Computed values

crystal; case; theory; remark; ¹⁷O quadrupolar coupling constant C_Q [MHz]; asymmetry parameter of the nuclear quadrupole interaction
In-Zn-O in the amorphous phase (In:Zn at. ratio 1:5); "O atom (bonded to 4 Zn; 3.84 Å from the defect) at an O vacancy holding one H (charge +1; as H on metal; the missing O was bonded to 2 In and 2 Zn; nearest metals Zn at 2.0 Å, In at 2.2 Å, Zn at 2.3 Å, In at 2.4 Å and In at 2.8 Å)"; DFT (r2SCAN); "such values missed their lab check; a learned potential made the glass"; 2.14; 0.83